cobalt cluster (n = 4) on a bare theta-phase TaN(0001) substrate with an tantalum-terminated surface, most stable isomer not lying flat on the surface; GGA-PBEsol; shortest Co-Co bond length in the cluster: 2.25 Å; closest contact with a surface Ta atom: 2.44 Å; net atomic charge summed over the cluster, Bader method: -1.38 e; ms of the cluster (Hirshfeld, net): 4.9 μB; cluster–substrate binding energy excluding the relaxation of the detached cluster (positive = bound): 11.74 eV